Simulation summary

Si(100)-(2×1), with one H on each dimer atom, after 3.4 exchanges per nm² of H for F, one impact of a neutral 25 eV Ar atom, incident along the normal, on a line that passes 1.44 Å from F 1.5 Å above the top and 1.75 Å from Si at the top, slab at 0 K, at the moment of the greatest force on the projectile by PBEsol on r2SCAN geometries (remark: not checked against measurements; one trajectory, not a mean) -> potential energy (relative to the slab at rest and the projectile far away) 7.94 eV